Rb2VMnF6 [Fm-3m], Ti substituting for V, 1 in 4; DFT-PBEsol; net μ_spin per cell 9 μ_B; highest spin moment of any atom 4.359 μ_B
rhombohedral double perovskite TaBiBa2O6, Mg on the Bi site, sublattice concentration 1/4; DFT-HSE06 (remark: doubtful); net μ_spin per cell 0.249 μ_B; highest spin moment of any atom 0.018 μ_B
Cd2SPo [I-42d, No. 122], Bi on the Po site, sublattice concentration 1/8; TASK; net μ_spin per cell 0.998 μ_B; highest spin moment of any atom 0.308 μ_B
AlGa3N3P [Pm, No. 6], neutral vacancy on the Ga sublattice (site 1 of 3), supercell of 32 atoms; revPBE0 (remark: doubtful); net μ_spin per cell 0.500 μ_B; highest spin moment of any atom 0.192 μ_B
cadmium cobalt fluoride (CdCo2F6) [P-31m, No. 162], Al on the Co site, sublattice concentration 1/6; TASK; net μ_spin per cell 14 μ_B; highest spin moment of any atom 2.680 μ_B
cubic AlP, Te on the Al site, 6.25% Te doping; HISS (remark: doubtful); net μ_spin per cell 0.250 μ_B; highest spin moment of any atom 0.058 μ_B
SiC [P3m1, No. 156], Nb on the Si site (site 3 of 5), sublattice concentration 1/35; DFT-PBEsol; net μ_spin per cell 1 μ_B; highest spin moment of any atom 0.316 μ_B
cesium lithium hafnium selenide (Cs2Li2HfSe4) [C222, No. 21], Sr on the Cs site, sublattice concentration 1/8; DFT-r2SCAN; net μ_spin per cell 1 μ_B; highest spin moment of any atom 0.150 μ_B
high-pressure UO3, H on the O site (site 1 of 3), sublattice concentration 1/24; GAM; net μ_spin per cell 1 μ_B; highest spin moment of any atom 0.595 μ_B
Sn4ZrS7Se3 [P3m1, No. 156], As on the Se site (site 1 of 3), sublattice concentration 1/9; DFT-r2SCAN (remark: doubtful: the moment doesn't fit the electron count, so bands are partly filled on this k-mesh); net μ_spin per cell 0.746 μ_B; highest spin moment of any atom 0.217 μ_B
magnesium zinc selenide (MgZn2Se3) [I-4m2, No. 119], neutral vacancy on the Mg sublattice, supercell of 30 atoms; DFT-PBEsol (remark: doubtful: the moment doesn't fit the electron count, so bands are partly filled on this k-mesh); net μ_spin per cell 1.557 μ_B; highest spin moment of any atom 0.166 μ_B
MgBaTe2O7 [Ama2, No. 40], Sb on the Te site (4-fold site), sublattice concentration 1/12; DFT-r2SCAN (remark: doubtful: the cell isn't fully relaxed); net μ_spin per cell 1 μ_B; highest spin moment of any atom 0.154 μ_B